Computed values

Compound  Space group  System  Functional  Mean electron effective mass [m_e]
KIrTe₂  P-3m1  -  PBEsol  0.27
m-hafnium(IV) oxide  -  under +4.5% shear between [010] and [001]  r²SCAN  1.42
Sn₃SbO₄F₃  R3  -  PBEsol  1.38
Mg₂Cd₂S₃Se  Cmm2  -  GAM  0.21